Computed values

Compound; Space group; Case; Functional; Result
V2AlC (vanadium aluminum carbide); P63/mmc, no. 194; vacancy-mediated migration of Rh, replacing aluminum, with an aluminum-site vacancy as its partner; r2SCAN meta-GGA; "μ(Rh) in the lowest-energy state 0 μ_B; defect relaxation volume in the ground state -0.1 Å^3; d_min(Rh-V) in the lowest-energy configuration 2.73 Å; d_min(Rh-Al) in the lowest-energy configuration 2.78 Å"
Ti5Si3 (pentatitanium trisilicide); P63/mcm, no. 193; Ti-site Rh, lowest-energy inequivalent site; r2SCAN meta-GGA; "Rh site moment, m(Rh) 0 μ_B; relaxation volume ΔV_rel -4.8 Å^3; d_min(Rh-Ti) 2.56 Å; d_min(Rh-Si) 2.58 Å"